Calculations on a neutral native In interstitial (In$_{i}$) in Al3 As3 In1 Sb1 (R3m) (32-atom cell, from the pure elements) with r2SCAN+D3(BJ) yield a formation energy E$_{f}$ of 3.24 eV.